Computed values

La₄ZrTi₃Si₄ (space group I4̄2m) was studied in TPSS, where its density of states within about 0.4 eV of the Fermi level equals 1.224 states/eV per atom.
Within HSE06 hybrid DFT, Ca₂ScPd₄Ge₃ (space group P4̄m2) is found to have a density of states within about 0.4 eV of the Fermi level of 0.424 states/eV per atom.
Rb₃K₂CuAsP (space group R3m) was studied in HISS, where its bulk modulus equals 19 GPa.
Within r2SCAN+D3(BJ), the point defect Ir_Mg in wurtzite-stannite MgCu₂SiS₄ (1 of 4 replaced) is found to have a calculated gap between filled and empty levels of 0.326 eV.
NbNiAs (001) (space group Pnma) (3.6 Å thick film) was studied in BLYP (remark: doubtful: it includes the strain energy of another functional's geometry), where its surface energy equals 0.98 J/m2.
Sr₂Ca₂Pt₂Pd (space group R3m) was studied in PET-OMat-S (machine-learned potential), where its volume equals 26.8 Å³/atom.
Within LAK, NaCdSbS₃ (001) (space group C2/c) (16.5 Å thick film) (remark: doubtful: it includes the strain energy of another functional's geometry) is found to have a surface energy of 0.14 J/m2.
The (100) surface of NaAgIn2Te4 (space group I-42m) (12.8 Å film) was studied in HSE06 hybrid DFT, where its calculated band gap equals 1.21 eV.